DFT results

When CaMg2S3 (Immm) is calculated with hybrid DFT (HSE06), the atomic volume is 19.4 Å3/atom.
When Ba3Ag2Au2In2 (Cm) is calculated with DFT (PBEsol), the atomic volume is 28.3 Å3/atom.